{"formula": "rhombohedral ZrGeO3", "sg": "R-3", "xc": "rev-vdW-DF2", "formation energy [eV/atom]": -2.52}
{"formula": "hexagonal Zr2SbP", "sg": "P6_3/mmc", "xc": "DFT (r2SCAN)", "formation energy [eV/atom]": -1.29}